Al3YN4 in Cm, Mn-for-Y substitution, ordered phase of the alloy by DD-RSH-CAM (remark: less sure for a partly filled d or f shell; the carriers may be the host's own; a charge may not be stable; this method missed its lab check) => transition level above valence band (+3/+1) 0.44 eV, transition level below conduction band (+3/+1) 3.83 eV